## LaScGaN3 in P3m1
PET-OMat-S (machine-learned potential) results
C11: 167.2 GPa
C12: 180.6 GPa
C13: 82.67 GPa
C33: 295.5 GPa
C44: 17.84 GPa

## Li6MnCl8 in Fm-3m
PET-OMat-S (machine-learned potential) results
B_0: 26 GPa

## In2GaAsSb2 in Imm2, (010) in-plane biaxial strain of +3.6%, no out-of-plane cell relaxation
GGA-PBEsol results
frequency of the lowest Γ-point optical mode (negative values denote imaginary frequencies): 43.82 1/cm

## HfZr2TaN4 in P3m1, biaxial ε_∥ = -1%, (0001) plane
PET-OMAD-S (machine-learned potential) results
cell volume per atom: 11.1 Å³/atom

## InF3 (indium trifluoride) in Pm-3m
GW (G₀W₀@PBE) results
computed smallest direct gap: 7.657 eV
measured: InF3 (R-3c): band gap = 8.2 eV

## TaTi2Co8Ni in Pmm2
GGA-PBE results
E_f: -0.27 eV atom⁻¹

## LiAg7 in Fm-3m
LDA results
a-axis length: 7.961 Å
theoretical density: 10.03 g cm⁻³
average nearest-neighbor distance ⟨d_NN⟩: 2.815 Å
shortest bond length from Ag to its first coordination sphere: 2.815 Å
d_max from Ag to its first coordination shell: 2.815 Å

## SrMn2As2 in P-3m1, FM ordering
GGA-PBEsol results
cell volume per atom: 19.6 Å³/atom

## NaLaS2 (sodium lanthanum disulfide) in R-3m, lattice fixed to that of NaLuS2
GGA-PBEsol results
computed energy gap: 1.73 eV

## CaIrSi3 in I4mm
GGA-PBEsol results
ρ_0 × λ (∥ c): 12.99 10⁻¹⁶ Ω m²

## ordered Sc0.8Ga0.2N in C2/m, (100) in-plane biaxial strain of +2%, no out-of-plane cell relaxation
GGA-PBE results
average nearest-neighbor distance ⟨d_NN⟩: 2.253 Å
shortest bond length from Ga to its first coordination sphere: 2.246 Å
d_max from Ga to its first coordination shell: 2.272 Å

## Ti2GeO6 in C2
PBE+U results
cell volume per atom: 17.2 Å³/atom